1. gas-phase reaction WCl2I3 + HI → WClI4 + HCl: r2SCAN-D4//ωB97X-D3(BJ) (remark: the same calculation in ωB97M-V missed its lab check on activation energies; strong spin-orbit coupling is left out) activation enthalpy at 298 K relative to the separated reactants on the doublet surface 13.4 kJ/mol